[PBE0-D3(BJ)//ωB97X-D3(BJ)] H atom elimination from SnH3 upon gas-phase electron capture to leave the SnH2⁻ anion (remark: not checked against measurements): thermochemical threshold energy at 0 K = 0.80 eV